First-principles data

1. LiEuSb (space group Pnma): r²SCAN+rVV10 ⟨V_Bader⟩(Li) 3.9 Å³, ⟨V_Bader⟩(Eu) 22.8 Å³, ⟨V_Bader⟩(Sb) 50.0 Å³
2. triclinic potassium orthostannate (space group P1̄, No. 2): r²SCAN ⟨V_Bader⟩(K) 20.6 Å³, ⟨V_Bader⟩(Sn) 14.9 Å³, ⟨V_Bader⟩(O) 20.0 Å³
3. orthorhombic Sr₃Ga₄Sn₄ (space group Immm, No. 71): r²SCAN ⟨V_Bader⟩(Sr) 22.1 Å³, ⟨V_Bader⟩(Ga) 25.8 Å³, ⟨V_Bader⟩(Sn) 34.3 Å³
4. orthorhombic Zr₂RhPd (space group Pmc2₁, No. 26): r²SCAN ⟨V_Bader⟩(Zr) 14.3 Å³, ⟨V_Bader⟩(Rh) 23.0 Å³, ⟨V_Bader⟩(Pd) 22.5 Å³
5. Ca2Ir3GaGe4 (space group P-4m2): r²SCAN ⟨V_Bader⟩(Ca) 13.3 Å³, ⟨V_Bader⟩(Ir) 24.5 Å³, ⟨V_Bader⟩(Ga) 15.8 Å³, ⟨V_Bader⟩(Ge) 16.8 Å³
6. PdSc6Se3S2 (space group C2/m): r²SCAN ⟨V_Bader⟩(Pd) 29.4 Å³, ⟨V_Bader⟩(Sc) 11.2 Å³, ⟨V_Bader⟩(Se) 28.9 Å³, ⟨V_Bader⟩(S) 25.3 Å³
7. MnCr3Te8 (space group R-3m): r²SCAN+rVV10 ⟨V_Bader⟩(Mn) 12.1 Å³, ⟨V_Bader⟩(Cr) 11.8 Å³, ⟨V_Bader⟩(Te) 34.2 Å³
8. monoclinic ScHf₂Ti₃N₆ (space group C2/m, No. 12): r²SCAN ⟨V_Bader⟩(Sc) 8.4 Å³, ⟨V_Bader⟩(Hf) 10.5 Å³, ⟨V_Bader⟩(Ti) 8.2 Å³, ⟨V_Bader⟩(N) 12.0 Å³